[r2SCAN] PbAs₂O₆ (space group P6₃/mcm): computed least direct gap with spin-orbit coupling = 3.28 eV
[r²SCAN+rVV10] Rb₄AuBr₃ (space group Cmmm): computed least direct gap with spin-orbit coupling = 3.58 eV
[r²SCAN+rVV10] tetragonal barium tetrafluorostannate: computed least direct gap with spin-orbit coupling = 3.91 eV
[r2SCAN] Cs₃LiSn₄ (space group Cmcm): computed least direct gap with spin-orbit coupling = 0.97 eV
[r²SCAN+rVV10] CaHgGa2Cl8 (space group R-3): computed least direct gap with spin-orbit coupling = 2.92 eV
[r²SCAN+rVV10] KTl₂LaBr₆ (space group P2₁/c): computed least direct gap with spin-orbit coupling = 3.73 eV
[r²SCAN+rVV10] Na₃Ba₃SbAs₂ (space group P6̄2m): computed least direct gap with spin-orbit coupling = 1.17 eV
[r²SCAN+rVV10] Sc₂OI₃ (space group C2/m): computed least direct gap with spin-orbit coupling = 0.75 eV
[r2SCAN] Tl₃Sr₂PaO₆ (space group C2/m): computed least direct gap with spin-orbit coupling = 2.21 eV
[r²SCAN+rVV10] TlAgCeBr₆ (space group P3̄1c): computed least direct gap with spin-orbit coupling = 0.42 eV
[r²SCAN+rVV10] Ca₃PbBr₆Cl₂ (space group C2/m): computed least direct gap with spin-orbit coupling = 3.50 eV
[r2SCAN] Na₂Li₆PtO₆ (space group R3̄): computed least direct gap with spin-orbit coupling = 2.42 eV